Task: estimate the r²SCAN result for PbSn3TeSe3 (space group Amm2).
Answer: formation energy per atom -0.4 eV/atom

Q: What does r²SCAN give for dimolybdenum nitride (space group Pmmn)?
A: The formation energy per atom is -0.4 eV/atom.
When Mo2N (phase not stated) is measured, the formation enthalpy is -19.5 kcal/mol (298.15 K, combustion calorimetry).

Q: What does EV93 give for Be2SSe (space group P-4m2) (at 8 GPa)?
A: The theoretical bandgap is 2.9 eV.

Q: What does HISS give for BaSrSbI (space group R3m)?
A: The effective mass of electrons is 0.40 mₑ.